HSE06 on r²SCAN geometries gives heavily carbon-doped BP (F-43m, 2.7×10²¹ dopant atoms/cm³ on 6.25% of the phosphorus sites) (periodic array of neutral dopants, at the undoped r2SCAN lattice, no spin-orbit coupling) (remark: this method missed its lab check) a theoretical bandgap shift of the undoped host with the same number of holes and a uniform compensating background of -0.044 eV, a hole optical mass in the jellium-doped pure host at equal carrier density of 0.434 m_e and an unscreened plasma energy of the undoped host at the same hole concentration with a jellium background of 2.92 eV.
TASK on r²SCAN geometries predicts that ZnO:Lu (P6₃mc) with [Lu] = 5.9×10²⁰ cm⁻³ (1.39% of Zn sites) (periodic array of neutral dopants, at the undoped r2SCAN lattice, no spin-orbit coupling) (remark: the same calculation in HSE06 missed its lab check) has a theoretical ΔEg (undoped host, same electron density, jellium background) of -0.029 eV, an absorption-edge blueshift for the pristine host with as many added electrons and a uniform compensating background of 0.857 eV, an optical effective mass m*_opt of the dopant-free host with as many extra electrons and a uniform neutralizing background of 0.397 m_e and an unscreened Drude plasma energy with the dopants replaced by jellium at the same free-electron density of 1.43 eV.
TASK on r²SCAN geometries gives wurtzite CdS (P63mc) with I on 1.39% of the S sites (2.8×10²⁰ cm⁻³) (periodic array of neutral dopants, at the undoped r2SCAN+rVV10 lattice, no spin-orbit coupling) (remark: the same calculation in HSE06 missed its lab check) a theoretical ΔEg (undoped host, same electron density, jellium background) of -0.025 eV, an absorption-edge blueshift for the pristine host with as many added electrons and a uniform compensating background of 0.642 eV, an optical effective mass m*_opt of the dopant-free host with as many extra electrons and a uniform neutralizing background of 0.330 m_e and an unscreened Drude plasma energy with the dopants replaced by jellium at the same free-electron density of 1.08 eV.
r²SCAN predicts that heavily selenium-doped 3C-SiC (F-43m, doping concentration 1.5×10²¹ cm⁻³, 3.12% C-site substitution) (periodic array of neutral dopants, at the undoped r2SCAN lattice, no spin-orbit coupling) (remark: the same calculation in HSE06 missed its lab check) has a theoretical ΔEg (undoped host, same electron density, jellium background) of -0.027 eV, an optical effective mass m*_opt of the dopant-free host with as many extra electrons and a uniform neutralizing background of 0.411 m_e and an unscreened Drude plasma energy with the dopants replaced by jellium at the same free-electron density of 3.18 eV.
r²SCAN gives As-site-doped BAs (F-43m) with 5.7×10²⁰ S atoms per cm³ (1.56% of that sublattice) (periodic array of neutral dopants, at the undoped r2SCAN lattice, no spin-orbit coupling) (remark: the same calculation in HSE06 missed its lab check) a theoretical ΔEg (undoped host, same electron density, jellium background) of -0.005 eV, an optical effective mass m*_opt of the dopant-free host with as many extra electrons and a uniform neutralizing background of 0.330 m_e and an unscreened Drude plasma energy with the dopants replaced by jellium at the same free-electron density of 1.54 eV.
LAK on r²SCAN+rVV10 geometries predicts that 2H-MoSe2:Re (P63/mmc, [Re] = 6.7×10²⁰ cm⁻³, 4.17% of Mo sites) (bulk layered crystal, periodic array of neutral dopants, at the undoped r2SCAN+rVV10 lattice, no spin-orbit coupling) (remark: the same calculation in HSE06 missed its lab check) has a theoretical ΔEg (undoped host, same electron density, jellium background) of 0.000 eV.
r²SCAN predicts that As-site-doped AlAs (F-43m) with 3.4×10²⁰ S atoms per cm³ (1.56% of that sublattice) (periodic array of neutral dopants, at the undoped r2SCAN lattice, no spin-orbit coupling) (remark: the same calculation in HSE06 missed its lab check) has a theoretical ΔEg (undoped host, same electron density, jellium background) of -0.005 eV, an optical effective mass m*_opt of the dopant-free host with as many extra electrons and a uniform neutralizing background of 0.376 m_e and an unscreened Drude plasma energy with the dopants replaced by jellium at the same free-electron density of 1.12 eV.
r²SCAN predicts that Zn2SnO4 (P4122) with 3.12% F substitution for O (1.5×10²¹ cm⁻³) (periodic array of neutral dopants, site beside 3 Zn and 1 Sn, at the undoped r2SCAN lattice, site symmetry 1, no spin-orbit coupling) (remark: the same calculation in HSE06 missed its lab check; another form is close in energy, and other methods may prefer it) has a theoretical ΔEg (undoped host, same electron density, jellium background) of -0.021 eV, an absorption-edge blueshift for the pristine host with as many added electrons and a uniform compensating background of 1.362 eV, an optical effective mass m*_opt of the dopant-free host with as many extra electrons and a uniform neutralizing background of 0.469 m_e and an unscreened Drude plasma energy with the dopants replaced by jellium at the same free-electron density of 2.13 eV.
TASK on r²SCAN geometries predicts that AlAs (F-43m) with Si on 1.56% of the Al sites (3.4×10²⁰ cm⁻³) (periodic array of neutral dopants, at the undoped r2SCAN lattice, no spin-orbit coupling) (remark: the same calculation in HSE06 missed its lab check) has a theoretical ΔEg (undoped host, same electron density, jellium background) of -0.028 eV, an optical effective mass m*_opt of the dopant-free host with as many extra electrons and a uniform neutralizing background of 0.358 m_e and an unscreened Drude plasma energy with the dopants replaced by jellium at the same free-electron density of 1.15 eV.
r²SCAN predicts that MgZnO2 (Pmc21) with 6.25% of the Zn sites occupied by Nb (1.3×10²¹ cm⁻³) (ordered alloy, periodic array of neutral dopants, at the undoped r2SCAN lattice, no spin-orbit coupling) (remark: the same calculation in HSE06 missed its lab check) has a theoretical ΔEg (undoped host, same electron density, jellium background) of -0.030 eV, an absorption-edge blueshift for the pristine host with as many added electrons and a uniform compensating background of 1.085 eV, an optical effective mass m*_opt of the dopant-free host with as many extra electrons and a uniform neutralizing background of 0.505 m_e and an unscreened Drude plasma energy with the dopants replaced by jellium at the same free-electron density of 1.90 eV.
TASK on r²SCAN geometries predicts that heavily silicon-doped AlAs (F-43m, 1.4×10²¹ dopant atoms/cm³ on 6.25% of the aluminum sites) (periodic array of neutral dopants, at the undoped r2SCAN lattice, no spin-orbit coupling) (remark: the same calculation in HSE06 missed its lab check) has a theoretical ΔEg (undoped host, same electron density, jellium background) of -0.101 eV, an optical effective mass m*_opt of the dopant-free host with as many extra electrons and a uniform neutralizing background of 0.408 m_e and an unscreened Drude plasma energy with the dopants replaced by jellium at the same free-electron density of 2.15 eV.
r²SCAN predicts that GaP (F-43m) with Be on 6.25% of the Ga sites (1.5×10²¹ cm⁻³) (periodic array of neutral dopants, at the undoped r2SCAN lattice, no spin-orbit coupling) (remark: the same calculation in HSE06 missed its lab check) has a theoretical bandgap shift of the undoped host with the same number of holes and a uniform compensating background of 0.047 eV, a hole optical mass in the jellium-doped pure host at equal carrier density of 0.488 m_e and an unscreened plasma energy of the undoped host at the same hole concentration with a jellium background of 2.09 eV.
HSE06 on r²SCAN geometries gives In-site-doped InSb (F-43m) with 9.0×10²⁰ Zn atoms per cm³ (6.25% of that sublattice) (periodic array of neutral dopants, at the undoped r2SCAN+rVV10 lattice, no spin-orbit coupling) (remark: this method missed its lab check) a theoretical bandgap shift of the undoped host with the same number of holes and a uniform compensating background of -0.018 eV, an increase in the optical gap ΔEg,opt (undoped host, equal hole density in jellium) of 0.593 eV, a hole optical mass in the jellium-doped pure host at equal carrier density of 0.394 m_e and an unscreened plasma energy of the undoped host at the same hole concentration with a jellium background of 1.78 eV.
r²SCAN gives heavily selenium-doped AlAs (F-43m, 1.4×10²¹ dopant atoms/cm³ on 6.25% of the arsenic sites) (periodic array of neutral dopants, at the undoped r2SCAN lattice, no spin-orbit coupling) (remark: the same calculation in HSE06 missed its lab check) a theoretical ΔEg (undoped host, same electron density, jellium background) of -0.020 eV, an optical effective mass m*_opt of the dopant-free host with as many extra electrons and a uniform neutralizing background of 0.438 m_e and an unscreened Drude plasma energy with the dopants replaced by jellium at the same free-electron density of 2.07 eV.
TASK on r²SCAN geometries gives Sb-site-doped InSb (F-43m) with 2.3×10²⁰ S atoms per cm³ (1.56% of that sublattice) (periodic array of neutral dopants, at the undoped r2SCAN+rVV10 lattice, no spin-orbit coupling) (remark: the same calculation in HSE06 missed its lab check) a theoretical ΔEg (undoped host, same electron density, jellium background) of -0.005 eV.
LAK on r²SCAN geometries predicts that BP (F-43m) with Te on 3.12% of the P sites (1.3×10²¹ cm⁻³) (periodic array of neutral dopants, at the undoped r2SCAN lattice, no spin-orbit coupling) (remark: the same calculation in HSE06 missed its lab check) has a theoretical ΔEg (undoped host, same electron density, jellium background) of -0.011 eV, an optical effective mass m*_opt of the dopant-free host with as many extra electrons and a uniform neutralizing background of 0.416 m_e and an unscreened Drude plasma energy with the dopants replaced by jellium at the same free-electron density of 2.11 eV.
r²SCAN gives Zn2SnO4 (P4122) with substitutional H_O on 1.56% of O sites, 7.7×10²⁰ /cm³ (periodic array of neutral dopants, site beside 3 Zn and 1 Sn, at the undoped r2SCAN lattice, site symmetry 1, no spin-orbit coupling) (remark: the same calculation in HSE06 missed its lab check) a theoretical ΔEg (undoped host, same electron density, jellium background) of -0.010 eV, an absorption-edge blueshift for the pristine host with as many added electrons and a uniform compensating background of 0.955 eV, an optical effective mass m*_opt of the dopant-free host with as many extra electrons and a uniform neutralizing background of 0.398 m_e and an unscreened Drude plasma energy with the dopants replaced by jellium at the same free-electron density of 1.63 eV.
LAK on r²SCAN geometries predicts that diamond (Fd-3m) with Sb_C defects at a concentration of 1.4×10²¹ cm⁻³ (site fraction 0.781%) (periodic array of neutral dopants, at the undoped r2SCAN lattice, no spin-orbit coupling) (remark: the same calculation in HSE06 missed its lab check) has a theoretical ΔEg (undoped host, same electron density, jellium background) of -0.007 eV, an optical effective mass m*_opt of the dopant-free host with as many extra electrons and a uniform neutralizing background of 0.412 m_e and an unscreened Drude plasma energy with the dopants replaced by jellium at the same free-electron density of 2.15 eV.
HSE06 on r²SCAN geometries predicts that Al-site-doped AlP (F-43m) with 7.6×10²⁰ Si atoms per cm³ (3.12% of that sublattice) (periodic array of neutral dopants, at the undoped r2SCAN lattice, no spin-orbit coupling) (remark: this method missed its lab check) has a theoretical ΔEg (undoped host, same electron density, jellium background) of -0.039 eV, an optical effective mass m*_opt of the dopant-free host with as many extra electrons and a uniform neutralizing background of 0.403 m_e and an unscreened Drude plasma energy with the dopants replaced by jellium at the same free-electron density of 1.61 eV.
TASK on r²SCAN geometries predicts that Ga-site-doped GaAs (F-43m) with 3.4×10²⁰ Ca atoms per cm³ (1.56% of that sublattice) (periodic array of neutral dopants, at the undoped r2SCAN lattice, no spin-orbit coupling) (remark: the same calculation in HSE06 missed its lab check) has a theoretical bandgap shift of the undoped host with the same number of holes and a uniform compensating background of 0.004 eV, an increase in the optical gap ΔEg,opt (undoped host, equal hole density in jellium) of 0.288 eV, a hole optical mass in the jellium-doped pure host at equal carrier density of 0.385 m_e and an unscreened plasma energy of the undoped host at the same hole concentration with a jellium background of 1.11 eV.
LAK on r²SCAN geometries gives ZnTe (F-43m) with I on 3.12% of the Te sites (5.6×10²⁰ cm⁻³) (periodic array of neutral dopants, at the undoped r2SCAN+rVV10 lattice, no spin-orbit coupling) (remark: the same calculation in HSE06 missed its lab check) a theoretical ΔEg (undoped host, same electron density, jellium background) of -0.006 eV.
r²SCAN gives heavily sulfur-doped GaP (F-43m, 1.5×10²¹ dopant atoms/cm³ on 6.25% of the phosphorus sites) (periodic array of neutral dopants, at the undoped r2SCAN lattice, no spin-orbit coupling) (remark: the same calculation in HSE06 missed its lab check) a theoretical ΔEg (undoped host, same electron density, jellium background) of -0.019 eV.